A vacant strontium site (Va_Sr) in As2 O8 Sr1 Zn2 (P2_1/c) was studied in r2SCAN with HSE06 band edges (remark: further charges may be stable), where its ZPL of the conduction-band-to-defect transition (initial charge state -1) equals 2.89 eV, its relaxation energy for electron capture in charge state -1 equals 1.21 eV, its mean energy of the phonons coupled to electron capture by a center of charge -1 equals 63 meV, its lower limit of the Huang-Rhys parameter for electron capture at q = -1 equals 19.2, its classical nonradiative multiphonon (NMP) barrier for electron capture in charge state -1 equals 0.59 eV and its vertical emission energy for radiative electron capture by the -1 state equals 1.68 eV.

Ba1 In2 Pd1 Sn1(001) (I4mm) (Ba-terminated, with Sn beneath and, on the other side, Pd-terminated, with 2 In beneath) was studied in DFT (r2SCAN), where its average surface energy equals 0.82 J/m2 and its mean direction-averaged surface stress (tensile positive) equals 0.0 N/m.

Within DFT (r2SCAN), In as a dilute alloying solute in Co1 Mn1 P1 (Pnma) (remark: it replaces P) is found to have a ΔH_sol at saturation of 2.19 eV and a solute misfit volume of 15.2 Å³ per solute atom.

Within DFT (r2SCAN), Rh1 Si1 Zr1(101) (Pnma) (ZrSi-terminated, with Zr beneath) is found to have a surface energy per unit area of 2.1 J/m2.

Ca2N (R-3m) was studied in r2SCAN+rVV10, where its calculated Eg (1L) equals 0.00 eV.

Within r2SCAN+rVV10 with HSE06 band edges, a vacant mercury site (Va_Hg) in ordered Hg0.25Zn0.75Se (Pmn2_1) (remark: further charges may be stable) is found to have a photoluminescence linewidth at 300 K for recombination of a conduction-band electron with the defect in charge state -1 of 0.33 eV.

Ge4 Sr3 Zn4(100) (Immm) (Ge4 Sr3 Zn4-terminated, with Ge4 Sr3 Zn4 beneath) was studied in DFT (r2SCAN), where its E_vac − EF equals 3.5 eV.

Within hybrid DFT (HSE06), a chlorine atom occupying an oxygen lattice site (Cl_O) in Bi2 O6 Se1 (Ccce) (Wyckoff site 8h, x = 0.25, y = 0, z = 0.01) is found to have a (+1/-1) thermodynamic transition level above the valence band edge of 2.39 eV and a (+1/-1) thermodynamic transition level below the conduction band edge of 1.14 eV.

Pb8O5(PO4)2 (C2/m) was studied in hybrid DFT (HSE06), where its calculated Eg (1L) equals 3.76 eV.

Within r2SCAN+rVV10, the (110) facet of barium phosphide (Ba3P2) (Ia-3) (Ba2P-terminated, with Ba beneath, from the bulk band edges) is found to have a valence band maximum below the vacuum level of 3.1 eV.

Within DFT (r2SCAN), quadruple perovskite CaCu3Mn4O12 (Im-3) is found to have an E_hull of 0.0 meV per atom, an E_coh per atom of 4.85 eV atom⁻¹ and a calculated density of 5.76 g/cc.

Cu vacancy in stannite Cu2HgGeS4 (I-42m) was studied in hybrid DFT (HSE06), where its (0/-1) thermodynamic transition level above the valence band edge equals 0.04 eV and its (0/-1) thermodynamic transition level below the conduction band edge equals 1.05 eV.

A dilute Ga solute in ThCr2Si2-type BaRu2As2 (I4/mmm) was studied in DFT (r2SCAN) (remark: it replaces As; with a chemical potential of -1.35 eV for the replaced atom), where its E_sol relative to the pure solute element equals 0.04 eV.

Ge7 Y3(001) (Cmmm) (terminated by 4 Ge (out of 5 Ge), with Y3Ge2 beneath) was studied in DFT (r2SCAN), where its E_vac − EF equals 4.8 eV.

tetragonal MnFeAs(100) (MnFeAs-terminated, with MnFeAs beneath) was studied in DFT (r2SCAN), where its E_vac − EF equals 4.3 eV.

Ge on Sn's site in Ta2RuPtSn2 (I-42d) (in the growth that favours it most) was studied in r2SCAN with HSE06 band edges, where its defect formation energy ΔHD,q (q = 0, EF = EV) equals 0.16 eV.

The (10-10) surface of SrAs2O6 (P63/mcm) (ending in 2 O over As) was studied in DFT (r2SCAN), where its calculated electronic band gap of the surface equals 3.79 eV.

Within r2SCAN with HSE06 band edges, a carbon atom occupying an oxygen lattice site (C_O) in N1 O1 S2 Y3 (C2/m) (remark: further charges may be stable) is found to have an unpaired-spin count for q = +4 of 0.00, an unpaired-spin count for q = +3 of 1, an unpaired-spin count for q = -1 of 1 and an unpaired-spin count for q = -2 of 0.00.

Mn1 P2 S6(0001) (R3) (terminated by 3 S, with P beneath) was studied in r2SCAN+rVV10, where its average surface energy equals 0.14 J/m2, its cleavage energy equals 17.9 meV/Å² and its mean direction-averaged surface stress (tensile positive) equals 0.0 N/m.

Within DFT (r2SCAN), Au1 Si3 Sr1(001) (I4mm) (terminated by half a layer of Sr, with Au beneath) is found to have an E_vac − EF of 2.0 eV.

Within hybrid DFT (HSE06), B1 Ni1 O5 Rh1(110) (Cc) (Ni-terminated, with O beneath, from the bulk band edges) is found to have an EA of 6.3 eV.

The (001) surface of Sc2Se3 (Fddd) (ending in ScSe2 over Sc2Se2, from the bulk band edges) was studied in DFT (r2SCAN), where its valence band maximum below the vacuum level equals 5.3 eV.

Within DFT (r2SCAN), Fe as a dilute alloying solute in ordered W0.5Mo0.5 (Fd-3m) (remark: it replaces Mo; with a chemical potential of 0.0 eV for the replaced atom) is found to have an E_sol relative to the pure solute element of 0.67 eV.

Within r2SCAN on a learned potential's paths, copper vacancy hopping in Cu3 Mn1 (Pm-3m) (path: the easiest) is found to have an Em of 0.73 eV.